| crystal | space group | theory | bulk modulus [GPa] |
|---|---|---|---|
| orthorhombic Cr4Ta3V2 | #74 | DFT-PBEsol | 246 |
| Mg2TiIr2 | I4/mmm | DFT-r2SCAN | 113 |
| hexagonal MgPtY | #189 | DFT-r2SCAN | 91 |
| Hf3Zr3BeGe2 | P-62m | DFT-r2SCAN | 123 |